DFT results

AlAgTe2 (Pmn21, orthorhombic) by DFT-HSE06 → calculated bandgap 0.65 eV [measured: AlAgTe2 (I-42d): band gap 2.27 eV]
HgCuAgGeTe4 (I-4, tetragonal), neutral Te-on-Ge antisite, 32-atom cell, from the pure elements by DFT-HSE06 (remark: doubtful: it includes the strain energy of another functional's geometry) → formation energy 1.70 eV
Ta2Zr3Ge3 (P63/mcm, hexagonal) by optB88-vdW → electronic DOS in a window of about ±0.4 eV centered on the Fermi energy 0.606 states/eV per atom
Mo5Sb4 (I4/m, tetragonal), Sn atom occupying a Sb lattice site, 1 in 12 by DFT-r2SCAN → electronic DOS in a window of about ±0.4 eV centered on the Fermi energy 0.558 states/eV per atom
Sn2BeMgAs4 (I-4, tetragonal), (100) slab, 14.4 Å film by r²SCAN+D3(BJ) → calculated bandgap 1.12 eV
AlZnPdBa (R3m, rhombohedral), (11-20) slab, 10.9 Å film by r²SCAN+SOC → electronic DOS in a window of about ±0.2 eV centered on the Fermi energy 0.624 states/eV per atom
GaZn2Ag (R3m, rhombohedral), In atom occupying a Zn lattice site (site 1 of 2), 5.56% In by DFT-HSE06 → electronic DOS in a window of about ±0.4 eV centered on the Fermi energy 0.252 states/eV per atom
W7Ti (P4/mmm, tetragonal), vanadium atom occupying a Ti lattice site, 1 in 4 by DFT-r2SCAN → unit-cell parameter a 4.469 Å, c-axis lattice parameter 6.319 Å, mean distance between the dopant and its 8 nearest neighbours 2.714 Å, change in average atomic volume -0.370 %
Na3Bi (P-3c1), (10-11) surface, 10.3 Å film by DFT-HSE06 → EA 3.11 eV
Sn2CuPdLa (P21/m, monoclinic) by mBEEF (remark: doubtful: it includes the strain energy of another functional's geometry) → formation energy -0.78 eV per atom
RhTi2C (R-3m, rhombohedral), neutral Rh vacancy, 28-atom cell, from the pure elements by r²SCAN+SOC (remark: doubtful: it includes the strain energy of another functional's geometry) → formation energy 2.44 eV
LiRbGeF6 (P312, trigonal) by DFT-HSE06 → atomic volume 15.8 Å³ per atom
Sn4AgPd (P4/mmm, tetragonal) by PET-MAD-S 1.6 (machine-learned potential) → formation energy -0.11 eV per atom
Zn2Mo3N (P4132, cubic), O atom occupying a N lattice site, 1 in 4 by GAM (remark: doubtful) → substitution energy E_sub -0.57 eV
FrSbO3 (P-1, triclinic) by RS-DDH → calculated widest band gap in the vicinity of the Fermi level 5.478 eV, calculated energy of the lowest unoccupied state relative to the highest occupied state 5.478 eV
Ta3Zr3GaBi2 (P-62m) by DFT-HSE06 (remark: doubtful: the cell's symmetry or starting geometry may have kept it from a lower structure) → electronic DOS in a window of about ±0.4 eV centered on the Fermi energy 0.747 states/eV per atom
As2Se3 (C2/m, monoclinic), Sc atom occupying an As lattice site (6-fold site), 1 in 12 by r²SCAN+rVV10 → calculated widest band gap in the vicinity of the Fermi level 0.914 eV, calculated energy of the lowest unoccupied state relative to the highest occupied state 0.914 eV [measured: undoped As2Se3 (amorphous): optical gap 1.8 eV (300 K, optical absorption)]
CaLiAs (P4/nmm, tetragonal), (100) slab, 10.5 Å film by MACE-MPA-0+D3(BJ) (machine-learned potential) → specific surface energy 1.21 J/m2
Al5Co (I4/mcm, tetragonal), Fe atom occupying a Co lattice site, 1 in 4 by DFT-r2SCAN → substitution energy E_sub 0.78 eV
Ni2Ba6SiO7 (P1, triclinic), middle pair by PET-OMat-S (machine-learned potential) → pair interaction energy (negative = attractive) -2.931 eV
Zn8AgSc3 (P3m1, trigonal) by DFT-HSE06 → calculated bandgap 0.00 eV
NbV2Mo (P4/mmm), neutral Mo vacancy, 32-atom cell, from the pure elements by PET-OMat-S (machine-learned potential) → formation energy 3.27 eV
SnTi3 (Pm-3n, cubic), neutral Ti-on-Sn antisite, 32-atom cell by DFT-HSE06 → electronic DOS in a window of about ±0.4 eV centered on the Fermi energy 0.991 states/eV per atom
Ga2AgPt3 (P4/mmm, tetragonal), (110) slab, 4.0 Å film by TASK → electronic DOS in a window of about ±0.2 eV centered on the Fermi energy 0.266 states/eV per atom
CuAgSrGe2 (I-4m2, tetragonal), neutral native Ag interstitial, 25-atom cell, from the pure elements by optB86b-vdW (remark: doubtful: it includes the strain energy of another functional's geometry) → formation energy 1.84 eV
TiZrHf2Se8 (P3m1, trigonal), neutral Se vacancy (site 4 of 8), 36-atom cell by rVV10 → electronic DOS in a window of about ±0.4 eV centered on the Fermi energy 0.416 states/eV per atom
Cu2NiCo (R-3m, rhombohedral), (11-20) slab, 6.2 Å film by DFT-HSE06 (remark: doubtful: the cells may be in different spin or electronic states, so their differences needn't come from the stated change) → magnetic moment 0.68 μB per atom
MoRh2O6 (P42/mnm, tetragonal), (001) slab, 4.5 Å film by DFT-r2SCAN → work function Φ 4.78 eV
RhGaSe3 (P21/m), sheet, 3 layers by HSE06+D3 → cleavage energy 0.24 J/m2
In4Ag15Au (P4/mmm, tetragonal), Ga atom occupying an In lattice site (site 2 of 2), 1 in 8 by DFT-r2SCAN → unit-cell parameter a 4.163 Å, c-axis lattice parameter 20.77 Å, change in average atomic volume -0.747 %
CuRh6Mg5 (Immm, orthorhombic), (001) slab, 19.4 Å film by DFT-PBEsol → specific surface energy 1.71 J/m2
Ir8Rh2Co (C2/m) by BLYP → electronic DOS in a window of about ±0.4 eV centered on the Fermi energy 1.136 states/eV per atom, degree of spin polarisation around E_F 0.66 %, highest spin magnetic moment among all atomic sites 0.950 μ_B